Task: estimate the r²SCAN result for orthorhombic Ta7V3O20 (No. 65).
Answer: total magnetic moment per atom 0.00 μ_B/atom